Simulation summary

* p(2×2) asymmetric-dimer reconstruction of clean Ge(100), surface Ge atom (bonded to 3 Ge, and to Ga of the adsorbate; 0.3 Å below the adsorbate-free surface's top heavy atom) beside reacted GaMe3 (split into C2H6Ga (on Ge) and CH3 (on Ge)), coverage 0.78 per nm²: r2SCAN ΔSCF on r2SCAN+rVV10 geometries (remark: its lab check passed, but had no case like this; a 3p hole stands in for the 3d one; other products may be lower) Ge 3d5/2 core ionization energy (relative to the vacuum level of the surface with no adsorbate, calibrated using one experimental peak) 33.66 eV, XPS chemical shift of Ge 3d5/2 from the substrate component -0.14 eV, initial-state term of ΔEB(Ge 3d5/2) relative to the substrate line -0.19 eV, Ge 3d5/2 core-level shift from the substrate line (final-state part only) 0.05 eV